We ran PBE0-D3(BJ) on gaseous ZrPhCl3 and found that its dipole moment is 2.67 D, its HOMO energy is -7.80 eV, its calculated HOMO-LUMO gap is 5.30 eV, its zero-point energy is 245.6 kJ/mol, its standard entropy at 298 K is 465 J/(mol K) and its harmonic wavenumber of the strongest infrared band is 421 cm-1.
We ran scalar-relativistic r2SCAN on a two-atom system of uncharged Fe and Sb in free space (most stable electronic state found, plus sign indicates excess positive charge on the Sb side) and found that its dipole moment (2.2 Å apart) is -3.03 D.
When gaseous MoCl3(OEt) (name: trichloro(ethoxo)molybdenum) is calculated with ωB97M-V without VV10//ωB97X-D3(BJ), the dipole moment is 4.18 D.
We ran ωB97M-V without VV10//ωB97X-D3(BJ) on gaseous GeCl3(OEt) (name: trichloro(ethoxy)germane) and found that its dipole moment is 1.87 D.